Calculated properties

## wurtzite aluminium nitride (space group P63mc), interstitial nitrogen next to scandium incorporated on the aluminum sublattice (N_i–Sc_Al), charge +2, spin 1/2, about Cs symmetry, nucleus: N with 4 Al at 1.83 to 1.91 Å, 2.91 Å from the atom with the most spin, mean of 2 alike
HSE06 results
principal component of A(¹⁴N) with the smallest absolute value: 1.44 MHz
¹⁴N A-tensor eigenvalue of intermediate magnitude: 1.46 MHz
largest-magnitude principal value of the ¹⁴N hyperfine tensor: 3.44 MHz
core spin-polarisation contribution to the ¹⁴N Fermi contact term: -0.49 MHz

## hexagonal boron nitride, silicon incorporated on the boron sublattice next to carbon incorporated on the nitrogen sublattice (Si_B–C_N), at the measured lattice, charge +1, spin 1/2, about Cs symmetry, nucleus: N with 3 B at 1.43 to 1.46 Å, 3.21 Å from the atom with the most spin, mean of 2 alike
HSE06 results
principal component of A(¹⁴N) with the smallest absolute value: 0.74 MHz
¹⁴N A-tensor eigenvalue of intermediate magnitude: 0.79 MHz
largest-magnitude principal value of the ¹⁴N hyperfine tensor: 3.58 MHz
core spin-polarisation contribution to the ¹⁴N Fermi contact term: -0.80 MHz

## wurtzite GaN (space group P63mc), Al on Ga's site next to Li on Ga's site, charge 0, spin 1, about C1 symmetry, nucleus: N with 3 Ga at 1.95 Å and 1 Li at 2.32 Å, with the most spin, mean of 2 alike
HSE06 results
principal component of A(¹⁴N) with the smallest absolute value: -4.11 MHz
¹⁴N A-tensor eigenvalue of intermediate magnitude: -4.51 MHz
largest-magnitude principal value of the ¹⁴N hyperfine tensor: 48.7 MHz
core spin-polarisation contribution to the ¹⁴N Fermi contact term: -18.0 MHz